Simulation summary

- the gas-phase reaction Ir(iPr-amd)(cod) → Ir(cod) + iPr-amd, cod: 1,5-cyclooctadiene, iPr-amd: N,N'-diisopropylacetamidinato: PBE0-D3(BJ) Ir-N distance to the leaving ligand in the reactant 2.084 Å, total Wiberg-Mayer bond order to the leaving ligand 0.87, Bader charge on the leaving ligand in the reactant -0.44 e, electronic dissociation energy to unrelaxed fragments 526 kJ/mol